1. diffusion of the pair of substitutional S and a vacancy on Si sites along the (101) twin boundary in MnP-type NiSi: DFT-PBEsol (remark: not checked against measurements) segregation energy from the same defect in bulk NiSi (negative if bound) -0.11 eV